First-principles data

Task: estimate the transition-state theory on rev-vdW-DF2//r²SCAN+rVV10 result for the reaction MoCl5 → MoCl4* + Cl* at a full inhibitor layer of pyrrole (bound by pyrrole → C4H4N* + ½ H2; 3.9 per nm²), less one molecule per cell, on TiN (100), bare (surface cell area 1.78 nm², p = 10 Pa) (remark: not checked against measurements; from a constrained structure, not a true saddle; the inhibitors move aside, over an unknown barrier; with estimated vibrations).
Answer: log10 of the reverse rate constant in s⁻¹ at 400 °C 9.7 and log10(r_fwd / s⁻¹) per site at 400 °C, reverse reaction neglected 4.1

Task: estimate the r²SCAN+rVV10 result for the etch step (*Si)SiF3 + HF(g) + HF(g) → *SiH + HF(g) + SiF4(g) (HF breaking the last Si-Si back bond, with a second HF as the proton's relay; once the site has reacted with 2 HF) on Si(100)-(2×1) surface with every surface dimer terminated by one H per atom (1.18 nm² surface cell) (remark: this method missed its lab check on barriers).
Answer: intrinsic barrier from the adsorbed state 1.56 eV, relative energy of the transition state, with the separated reactants as zero 0.83 eV and barrier for the reverse step, starting from an intermediate 2.87 eV